Calculated properties

1. 4H-SiC, pair made of a Si vacancy and a Cl dopant on a C site, in its lowest form at each charge: r2SCAN (remark: the spin is unsure; its two charges lie on unlike sites or axes; not checked against measurements) (+1/0) thermodynamic transition level above the valence band edge 1.17 eV, dε(+1/0)/dP, referenced to the VBM 0 meV/GPa, pressure dependence of the (+1/0) level depth below E$_C$, d(E$_C$ − E$_T$)/dP 2 meV/GPa
2. diamond cubic Si (Fd-3m), Au on Si's site next to Bi on Si's site, in its lowest form at each charge: DD-r2SCAN (remark: the spin is unsure) V$_{rel}$ (q = +1, E$_F$ = VBM) 18.8 Å³, trace of the relaxation volume tensor for q = +1, E$_F$ at the CBM 16.1 Å³, biaxial strain coefficient of the defect formation energy ((001) plane, tensile positive), lowest value over all orientations, charge state +1, Fermi energy at the valence-band edge -194 meV/%, max. slope of formation energy vs. (001) biaxial tensile strain across orientational variants of the defect, q = +1, E$_F$ = VBM -53 meV/%, dE_f/dε for uniaxial stress ∥ [110] (ε > 0 in tension, q = +1, E$_F$ = E$_{VBM}$, min. over orientations) -107 meV/%, maximum strain derivative of the defect formation energy over orientations, uniaxial tension along [110], charge state +1, Fermi level at the VBM 24 meV/%
3. Nb at the coincidence-site interface formed by joining Mo(110) to Ti(0001), one solute atom per 1.05 nm², matched at 15:14 surface cells, rotated by 0.4°, Ti strained by 1.4% and -0.6%: RPBE (remark: the same calculation in r2SCAN missed its lab check; an idealized interface, with no sites tried inside the Ti; the partner has distorted; may depend strongly on the coverage; the host has moments that may be an artifact) Rice-Wang embrittlement energy per solute atom, signed negative for embrittlers and positive for cohesion enhancers, solute ending up on the Mo fracture surface -0.27 eV
4. the aqueous equilibrium [Sn(H3SiO4)(H2O)4]⁺ + H3SiO4⁻ ⇌ [Sn(H3SiO4)2(H2O)2] + 2 H2O, ligand, in any protonation state: silicate: ωB97M-V/C-PCM//B3LYP-D4 with no outer waters (remark: the same calculation in ωB97M-V/SMD missed its lab check) lg K for complex formation at 25 °C 20.1
5. α-AlF$_3$(01$\bar{1}$2) carrying one AlF$_3$ adspecies, ligand transfer F* + Al(CH3)3 → CH3* + AlF(CH3)2, which hands CH3 to the added Al atom (originally bonded to 5 F; already with 2 CH3 in place of as many F), 1.92 nm² cell: HSE06-D3(BJ)//r2SCAN+rVV10 (remark: not checked against measurements) E$_{ads}$ of the reactant prior to reaction (more negative = stronger binding) -1.90 eV, reaction energy with the surface in its lowest-energy configuration found, separated reactants to separated products 0.81 eV
6. WC (P$\bar{6}$m2), Bi dopant on a W site: PBEsol on r2SCAN geometries (remark: not checked against measurements) dissolution energy of Bi with elemental bulk Bi and W as reference states 8.17 eV
7. gas-phase dissociative ionization e⁻ + MnCp(CO)2(NH3) → MnCp(CO)2⁺ + NH3 + 2 e⁻: ωB97M-V//ωB97X-D3(BJ) (remark: not checked against measurements; a ground state's spin is unsure) thermochemical onset at 0 K 7.54 eV
8. GaN:Sr,Ti (4.17 and 4.17 cat%, respectively), layered hexagonal structure with the layers fixed flat, stress-free, one quasi-random Ga44Sr2Ti2N48 cell: r2SCAN (remark: not checked against measurements) a-axis length 3.348 Å, c-axis length 4.745 Å
9. TS1 for OH⁻-induced cleavage of the Si-Si bond of the Si cluster model Si(SiH$_3$)$_2$(OH)-SiH$_3$ in water, 6 further explicit waters, etchant at 1 mol/L, associative path; at this point: Si-O forms and H transfer: B3LYP-D4/C-PCM distance between the central Si and the leaving Si 2.349 Å, absolute value of the imaginary frequency 826 cm⁻¹, Si-O distance (forming bond) 2.686 Å, entering group–reaction centre–leaving group angle 75 °
10. gaseous ZrCl2Br2, name: dibromodichlorozirconium: binary-encounter-Bethe (BEB) theory on G0W0 levels//ωB97X-D3(BJ) (remark: not checked against measurements) σ$_{ion}$ (total, electron impact, 100 eV) 18.0 Å², σ$_{ion}$ (total, electron impact, 200 eV) 13.7 Å², σ$_{ion}$ (total, electron impact, 500 eV) 7.79 Å², σ$_{ion}$ (total, electron impact, 1000 eV) 4.66 Å²
11. gaseous Zr(OMe)4(SMe2), name: (dimethyl sulfide)tetramethoxozirconium: binary-encounter-Bethe (BEB) theory on Hartree-Fock orbitals with an ωB97M-V threshold (remark: not checked against measurements) maximum total ionisation cross section by electron impact 30.3 Å², energy of the electron-impact ionisation cross-section maximum 81 eV
12. a-Ga$_2$O$_3$, O atom (bonded to 3 Ga; 3.12 Å from the defect) at interstitial H (charge +1; as a hydroxyl; nearest metals Ga at 2.5 Å, Ga at 2.5 Å, Ga at 2.7 Å, Ga at 2.9 Å and Ga at 3.1 Å): r2SCAN (remark: not checked against measurements; a learned potential made the glass; without the cell's charged background, about 0.2 eV higher per unit of positive charge; with the core hole its sign may differ) O 1s binding energy shift in the initial-state approximation, relative to the O mean in the pristine film 0.38 eV, change in the atom's initial-state O 1s binding energy on introducing the defect 0.13 eV
13. dissociation of [Co(C$_2$O$_4$)(H$_2$O)$_4$]⁺ into [Co(C$_2$O$_4$)(OH)(H$_2$O)$_3$] and H⁺ in aqueous solution, ligand, in any protonation state: oxalate: PBE0-D3(BJ)/SMD//B3LYP-D4 with 12 explicit outer waters (remark: the same calculation in ωB97M-V/SMD missed its lab check; the method's mean absolute error on like measurements is 2.2 log units) dissociation constant (pKa, 25 °C) 4.4
14. one Cl atom on free-standing single-layer 1H-MoS$_2$ bearing one top-face O-for-S substitution: transition-state theory on r2SCAN+rVV10 (remark: not checked against measurements; bonds of the sheet break open; new bonds form within the sheet; the atom probably desorbs more easily than it passes; rough, by a factor of ten or more; no tunnelling) log10 of the penetration rate constant in s⁻¹ from the landing site when arriving from above, 25 °C -111.7, log10 of the prefactor for crossing the barrier through the sheet in s⁻¹ (from where it lands from above, 25 °C) 11.1, log10 of the penetration rate constant in s⁻¹ from the landing site when arriving from above, 400 °C -43.2, log10 of the prefactor for crossing the barrier through the sheet in s⁻¹ (from where it lands from above, 400 °C) 11.1
15. thermal ALD of MoSi2 on Si-terminated hexagonal MoSi2(10-11) from MoCl4, then SiH3Cl, doses: 10 Pa for 2 s then 100 Pa for 10 s, with 5 s purges: a mean-field microkinetic model on r2SCAN+rVV10//rev-vdW-DF2 (worse than guessing on published processes) (remark: this model missed its lab check; some by-products' volatility is assumed; saturation is unsure, as dense layers rebuild the surface; a dose's limit may be the assumed depth at some temperatures) onset temperature of the ALD window in a scan from 50 to 400 °C 275 °C, upper bound of the ALD temperature window, 50–400 °C scan 400 °C
16. Au_3 on bare CoSi$_2$(111) terminated by a Si-Co-Si trilayer, lowest flat-lying form: r2SCAN+rVV10 minimum Au-Au interatomic distance in the cluster 2.81 Å, shortest adsorbate–Si(surface) distance 2.45 Å, net atomic charge summed over the cluster, Bader method -1.21 e, cluster net spin magnetic moment from Hirshfeld analysis 0.0 μ_B, binding energy of the cluster to the surface, relative to the free cluster in the same frozen geometry (positive if bound) 8.14 eV